DFT results

WOCl$_2$(ads) on Si-terminated WSi$_2$(112), tetragonal phase; rev-vdW-DF2 (remark: some starts fell apart, so it may be short-lived); internal W-O bond length of the adsorbate 2.07 angstrom